DFT results

Q: What does r²SCAN give for beta-LiSn?
A: The interband ε2 (3 eV) is 13 and the interband ε2 (5 eV) is 4.7.

Q: What does r²SCAN give for Sc2NiGa3 (No. 8)?
A: The interband ε2 (3 eV) is 15 and the interband ε2 (5 eV) is 12.

Q: What does r²SCAN give for ScHf4Fe5 (No. 123)?
A: The interband ε2 (0.5 eV) is 4.6, the interband ε2 (0.75 eV) is 6.4, the interband ε2 (1 eV) is 14, the interband ε2 (1.25 eV) is 19, the interband ε2 (1.5 eV) is 24 and the interband ε2 (2 eV) is 23.

Q: What does r²SCAN give for Ti2PtGa2 (No. 127)?
A: The interband ε2 (3 eV) is 16 and the interband ε2 (5 eV) is 8.1.

Q: What does r²SCAN give for Zr2NiPt (No. 38)?
A: The interband ε2 (3 eV) is 15 and the interband ε2 (5 eV) is 11.

Q: What does r²SCAN give for Hf2Ni2Cu2InAl (No. 115)?
A: The interband ε2 (3 eV) is 13 and the interband ε2 (5 eV) is 13.

Task: estimate the r²SCAN+rVV10 result for Ba3Pd2P2 (No. 71).
Answer: interband ε2 (0.5 eV) 3.4, interband ε2 (0.75 eV) 4.7, interband ε2 (1 eV) 6.8, interband ε2 (1.25 eV) 13, interband ε2 (1.5 eV) 9.9 and interband ε2 (2 eV) 12

Q: What does r²SCAN give for δ′-Ti2N (No. 141)?
A: The interband ε2 (0.5 eV) is 38, the interband ε2 (0.75 eV) is 41, the interband ε2 (1 eV) is 38, the interband ε2 (1.25 eV) is 31, the interband ε2 (1.5 eV) is 28 and the interband ε2 (2 eV) is 20.

Q: What does r²SCAN give for MgTiCuIn (No. 99)?
A: The interband ε2 (3 eV) is 23 and the interband ε2 (5 eV) is 6.4.

Task: estimate the r²SCAN result for Ba2Pt6GeSb (No. 166).
Answer: interband ε2 (0.5 eV) 57, interband ε2 (0.75 eV) 36, interband ε2 (1 eV) 20, interband ε2 (1.25 eV) 15, interband ε2 (1.5 eV) 15 and interband ε2 (2 eV) 14

Task: estimate the r²SCAN result for Mg3Ru3Ga2B (P-62m).
Answer: interband ε2 (3 eV) 16 and interband ε2 (5 eV) 7.6

Task: estimate the r²SCAN result for PtZn2Al (No. 59).
Answer: interband ε2 (0.5 eV) 62, interband ε2 (0.75 eV) 41, interband ε2 (1 eV) 24, interband ε2 (1.25 eV) 18, interband ε2 (1.5 eV) 15 and interband ε2 (2 eV) 16

Q: What does r²SCAN give for TiNi9Ge2 (No. 123)?
A: The interband ε2 (3 eV) is 16 and the interband ε2 (5 eV) is 8.7.

Q: What does r²SCAN give for Zr6RuAs2 (No. 189)?
A: The interband ε2 (0.5 eV) is 59, the interband ε2 (0.75 eV) is 51, the interband ε2 (1 eV) is 36, the interband ε2 (1.25 eV) is 34, the interband ε2 (1.5 eV) is 32 and the interband ε2 (2 eV) is 21.

Q: What does r²SCAN give for MgZn10Ga2 (No. 69)?
A: The interband ε2 (0.5 eV) is 189, the interband ε2 (0.75 eV) is 156, the interband ε2 (1 eV) is 114, the interband ε2 (1.25 eV) is 69, the interband ε2 (1.5 eV) is 50 and the interband ε2 (2 eV) is 26.

Q: What does r²SCAN+rVV10 give for MgSb3 (No. 63)?
A: The interband ε2 (3 eV) is 13 and the interband ε2 (5 eV) is 7.6.

Task: estimate the r²SCAN result for Ir2Al5 (No. 194).
Answer: interband ε2 (3 eV) 13 and interband ε2 (5 eV) 12

Task: estimate the r²SCAN result for D022-MgAl3.
Answer: interband ε2 (0.5 eV) 65, interband ε2 (0.75 eV) 79, interband ε2 (1 eV) 76, interband ε2 (1.25 eV) 37, interband ε2 (1.5 eV) 27 and interband ε2 (2 eV) 37

Task: estimate the r²SCAN+rVV10 result for Sr2GaSbAs (No. 11).
Answer: interband ε2 (0.5 eV) 2.6, interband ε2 (0.75 eV) 2.1, interband ε2 (1 eV) 3.6, interband ε2 (1.25 eV) 4.9, interband ε2 (1.5 eV) 9.2 and interband ε2 (2 eV) 5.3

Q: What does r²SCAN give for Sr2GaAl (No. 11)?
A: The interband ε2 (0.5 eV) is 24, the interband ε2 (0.75 eV) is 17, the interband ε2 (1 eV) is 16, the interband ε2 (1.25 eV) is 21, the interband ε2 (1.5 eV) is 16 and the interband ε2 (2 eV) is 11.

Task: estimate the r²SCAN result for YMgCu2Ge2 (No. 164).
Answer: interband ε2 (0.5 eV) 32, interband ε2 (0.75 eV) 17, interband ε2 (1 eV) 11, interband ε2 (1.25 eV) 10, interband ε2 (1.5 eV) 13 and interband ε2 (2 eV) 15

Q: What does r²SCAN give for SrRu2GeN (Cmcm)?
A: The interband ε2 (3 eV) is 14 and the interband ε2 (5 eV) is 5.1.

Q: What does r²SCAN give for Mg6PdGa2 (P-62m)?
A: The interband ε2 (3 eV) is 9.6 and the interband ε2 (5 eV) is 2.4.

Task: estimate the r²SCAN result for La2Rh2PtSi3 (No. 38).
Answer: interband ε2 (3 eV) 12 and interband ε2 (5 eV) 8.1

Q: What does r²SCAN give for LiMgGe (No. 59)?
A: The interband ε2 (3 eV) is 29 and the interband ε2 (5 eV) is 6.8.

Q: What does r²SCAN give for Y5ZnGa2 (No. 140)?
A: The interband ε2 (0.5 eV) is 66, the interband ε2 (0.75 eV) is 52, the interband ε2 (1 eV) is 39, the interband ε2 (1.25 eV) is 31, the interband ε2 (1.5 eV) is 25 and the interband ε2 (2 eV) is 9.5.

Q: What does r²SCAN give for La2Ir4Ga3Sb (P-4m2)?
A: The interband ε2 (3 eV) is 14 and the interband ε2 (5 eV) is 7.6.

Q: What does r²SCAN give for Nb6NiAs2 (No. 189)?
A: The interband ε2 (0.5 eV) is 101, the interband ε2 (0.75 eV) is 68, the interband ε2 (1 eV) is 39, the interband ε2 (1.25 eV) is 38, the interband ε2 (1.5 eV) is 34 and the interband ε2 (2 eV) is 26.

Q: What does r²SCAN give for CaCuZn2 (No. 63)?
A: The interband ε2 (0.5 eV) is 70, the interband ε2 (0.75 eV) is 48, the interband ε2 (1 eV) is 34, the interband ε2 (1.25 eV) is 24, the interband ε2 (1.5 eV) is 20 and the interband ε2 (2 eV) is 10.

Task: estimate the r²SCAN result for PdTe (No. 225).
Answer: interband ε2 (3 eV) 6.7 and interband ε2 (5 eV) 5.5

Q: What does r²SCAN give for Ba4Cu3O6Se (No. 229)?
A: The interband ε2 (3 eV) is 1.0 and the interband ε2 (5 eV) is 5.2.

Q: What does r²SCAN give for La8Ag (No. 139)?
A: The interband ε2 (0.5 eV) is 131, the interband ε2 (0.75 eV) is 90, the interband ε2 (1 eV) is 67, the interband ε2 (1.25 eV) is 50, the interband ε2 (1.5 eV) is 35 and the interband ε2 (2 eV) is 22.